Q: What does PET-OMAD-S+D3(BJ) (machine-learned potential) give for C54H58Ge2 [P-1] (remark: doubtful: the cell is unstable against strain in DFT)?
A: The modulus of rigidity (Hill average) is 4.93 GPa, the Hill Young's modulus EH is 12.78 GPa and the Poisson's ratio from the Hill-averaged bulk and shear moduli is 0.296.